{"compound": "CuVO2", "space_group": "C2/m", "method": "r²SCAN+U", "shear modulus of elasticity [GPa]": 48, "modulus of elasticity [GPa]": 131}
{"compound": "ThPt2B2C", "space_group": "I4/mmm", "method": "DFT-r2SCAN", "bulk modulus B0 [GPa]": 230}
{"compound": "LiAg2VS4", "space_group": "Pmn21", "method": "DFT-r2SCAN", "r2SCAN electronic dielectric constant": 8.42}
{"compound": "Ni9O14", "space_group": "P-1", "method": "r²SCAN+U", "shear modulus of elasticity [GPa]": 75, "modulus of elasticity [GPa]": 190}
{"compound": "Cu2SiTe3", "space_group": "Pnma", "method": "DFT-HSE06", "magnetic moment [μB/atom]": 0.00}
{"compound": "ZnFeO(PO4)", "space_group": "Cc", "system": "(20-1)-oriented surface", "method": "r²SCAN+U", "remark": "may be polar", "γ_surf [J/m²]": 1.04}
{"compound": "CaSO4 (calcium sulfate)", "space_group": "I4_1/amd", "method": "DD-r²SCANH", "theoretical Eg [eV]": 10.48}
{"compound": "Au3InO6", "space_group": "C2/m", "method": "DFT-r2SCAN", "κL along the highest-κ direction at 300 K (r2SCAN, BTE) [W/(m·K)]": 3.31}
{"compound": "2H-barium manganite", "space_group": "P6_3/mmc", "method": "r²SCAN+U", "shear modulus of elasticity [GPa]": 26, "modulus of elasticity [GPa]": 72}
{"compound": "Sc2C (discandium carbide)", "space_group": "R-3m", "method": "DFT-r2SCAN", "mass per unit volume [g cm⁻³]": 3.18, "energy relative to the most stable decomposition products [meV/atom]": -80, "cohesion energy [eV/atom]": 5.80, "electronic DOS g(EF) [per eV per atom]": 0.54}
{"compound": "CaBeGe", "space_group": "P6_3/mmc", "method": "DFT-r2SCAN", "shear modulus of elasticity [GPa]": 53, "modulus of elasticity [GPa]": 124}
{"compound": "LaThAs2", "space_group": "P4/mmm", "system": "spin-orbit: if heavy", "method": "Ziman's formula (on r²SCAN's electron-phonon coupling, with PBEsol's spin-orbit correction)", "r2SCAN phonon-limited temperature coefficient of resistivity α at 300 K with any correction for spin-orbit coupling [% per K]": 0.354}